Calculated properties

hydroxylated α-Al2O3(0001), with 15.3 bridging OH per nm², band of the bend of OH bonded to two Al (the 2nd highest in wavenumber of 3 such; 2 modes per cell) at the reacting site before the step O-H* + Si(nPr)Cl3 → O-Si(nPr)Cl2* + HCl, 1.4 nm² cell by rev-vdW-DF2 (remark: not checked against measurements; less sure, as it couples to atoms that were held) -> infrared intensity (per cell, field normal to the surface) 4.9 km/mol
F⁻ attack on a Si(OSiH3)2F-OSiH3 cluster representing SiO2 with Si–O bond rupture in aqueous medium, 3 further explicit waters, etchant at 1 mol/L, associative path by ωB97M-V/C-PCM//B3LYP-D4 (remark: this method missed its lab check) -> Gibbs energy of the intermediate relative to the separated reactants (adduct, 25 °C) 1.3 kJ/mol
amorphous indium-zinc oxide (1:3 In:Zn), O atom (bonded to 2 In and 1 Zn; 3.09 Å from the defect) at an O vacancy with one H 3.7 Å away (charge -1; as H on metal; the missing O was bonded to 4 Zn; the metals nearest to the vacant site are Zn at 1.3 Å, Zn at 1.7 Å, Zn at 1.7 Å, Zn at 2.8 Å and In at 3.3 Å) by HSE06 on r²SCAN geometries (remark: such values missed their lab check; a learned potential made the glass; it may ionize in a larger cell; metals trap two of the electrons, and in HSE06 such forms are almost never as stable as charge +1; includes a lasting rearrangement of the glass) -> quadrupole coupling C_Q of ¹⁷O 4.24 MHz
Mo((CH3)3CN)2(N(CH3)2)2* dissociating to Mo((CH3)3CN)2(CH3NCH2)(N(CH3)2)* + H* on Mo(110) with θ(Zn) = 14.3 nm⁻², 1.75 nm² cell by harmonic transition-state theory on r²SCAN+rVV10//rev-vdW-DF2 (remark: the same calculation in rev-vdW-DF2 missed its lab check on clean surfaces' barriers; may be too fast, as any rise to the separated fragments isn't counted) -> log10 of the forward rate constant in s⁻¹ (200 °C) -1.8, log10 of the forward rate constant in s⁻¹ (300 °C) 1.0, log10 of the forward rate constant in s⁻¹ (400 °C) 3.0, log10 of the reaction probability per collision from the gas (300 °C) -6.7
amorphous phase of In-Ga-Zn-O with 2:1:3 cation stoichiometry, O atom (neighbours Zn at 1.95 Å (which has 4 O), Zn at 2.02 Å (4 O), In at 2.14 Å (5 O), In at 2.35 Å (5 O)), defect-free, quenched sample 2, 1 eV broadening, energy scale calibrated to ZnO's measured peak by r²SCAN with half a core hole (remark: such values missed their lab check; a learned potential made the glass) -> onset of the O K-edge absorption (where the cross-section reaches 0.25 Mb) 531.91 eV, centroid of the O K-edge absorption (over 528 to 548 eV) 538.33 eV, peak energy of the O K-edge absorption (1st of 3 peaks) 534.2 eV, peak energy of the O K-edge absorption (2nd of 3 peaks) 535.5 eV, peak energy of the O K-edge absorption (3rd of 3 peaks) 540.4 eV
c-silicon, substitutional Se paired with interstitial O (Se_Si–O_i), in its lowest form at each charge by r2SCAN -> transition level above valence band (+1/0) 0.62 eV, pressure coefficient of the transition level's height above the valence band (+1/0) -11 meV/GPa, pressure coefficient of the transition level's depth below the conduction band (+1/0) -7 meV/GPa
amorphous In2O3 (a-In2O3), In atom (bonded to 4 O; 3.77 Å from the defect) at an O vacancy (charge 0; the missing O was bonded to 3 In; nearest metals In at 1.8 Å, In at 2.0 Å, In at 2.6 Å, In at 3.5 Å and In at 3.8 Å) by LAK on r²SCAN geometries (remark: such values missed their lab check, which had only other elements; a learned potential made the glass; the structure isn't a minimum in HSE06; the sign means little, as η is near 1) -> quadrupole coupling C_Q of ¹¹⁵In -117 MHz
Ir at the Cu(111)/bcc Ta(110) coincidence interface, one solute atom per 0.78 nm², matched at 14:10 surface cells, rotated by 10.2°, Ta strained by 3.1% and -2.7% by PBEsol (remark: not checked against measurements; an idealized interface, with no sites tried inside the Ta) -> segregation energy from a substitutional site in bulk Cu (negative if bound) (most stable site) -1.13 eV
4H-silicon carbide, Al dopant on a Si site paired with interstitial C (Al_Si–C_i), in its lowest form at each charge by r2SCAN (remark: not checked against measurements) -> relaxation volume (charge -1, Fermi level at the valence band top) 14.4 Å³, relaxation volume (charge -1, Fermi level at the conduction band bottom) 14.0 Å³, slope of the formation energy with tensile biaxial strain in the (001) plane (charge -1, Fermi level at the valence band top) -389 meV/%, slope of the formation energy with tensile strain under uniaxial stress along [100] (charge -1, Fermi level at the valence band top, minimum over orientations) -259 meV/%, slope of the formation energy with tensile strain under uniaxial stress along [100] (charge -1, Fermi level at the valence band top, maximum over orientations) -104 meV/%
reaction Rh(Me-amd)(CO)2* + H* → Rh(CO)2* + HMe-amd* on Rh(111) precovered with 10.2 H per nm², 1.57 nm² cell, HMe-amd: N,N'-dimethylacetamidine, Me-amd: N,N'-dimethylacetamidinate by harmonic transition-state theory on optB88-vdW//rev-vdW-DF2 (remark: the same calculation in rev-vdW-DF2 missed its lab check on clean surfaces' barriers; a ligand is bound by another atom than usual; the barrier may be far too high, as the path may not begin at the reactant's lowest pose; DFT didn't follow the whole path; may be too fast, as any rise to the separated fragments isn't counted) -> log10 of the forward rate constant in s⁻¹ (200 °C, per site at unit coverages) 3.6, log10 of the forward rate constant in s⁻¹ (300 °C, per site at unit coverages) 5.4, log10 of the forward rate constant in s⁻¹ (400 °C, per site at unit coverages) 6.7
a 3-atom Co cluster on bare InP(110), lowest form found, including any reaction with the surface by r²SCAN+rVV10 (remark: this method missed its lab check; an atom lies within the surface; may include a change of the surface itself; it reacts with the surface, and a lower structure may well be missing) -> binding energy per atom against isolated adatoms (positive if bound) 0.45 eV
bare Al(111), F atom (bonded to Al of the surface; one of 2 alike) of reacted XeF2 (split into Xe (with no bond to the surface) and 2 × F (on Al)), coverage 0.91 per nm² by r²SCAN on r²SCAN+rVV10 geometries (remark: other products may be lower) -> Bader charge of F (ground state) -0.89 e, Bader charge of F (with the core hole, counting its charge) -0.08 e, adsorbate's gain of Bader electrons with the core hole (which overstates the charge transfer) 0.22